First-principles data

amorphous InGaZnO4 (cooled at 270 K/ps), O atom (bonded to 3 In and 1 Zn; 3.06 Å from the defect) at an O vacancy (charge 0; the missing O was bonded to 1 In, 1 Ga and 1 Zn; nearest metals Zn at 1.3 Å, Ga at 2.0 Å, In at 2.4 Å, Ga at 3.2 Å and Ga at 3.5 Å)
functional: r2SCAN
remark: not checked against measurements; a learned potential made the glass; with the core hole its sign may differ
O 1s binding energy shift in the initial-state approximation, relative to the O mean in the pristine film: -0.27 eV
initial-state O 1s core-level binding energy shift relative to the same atom in the defect-free structure: -0.06 eV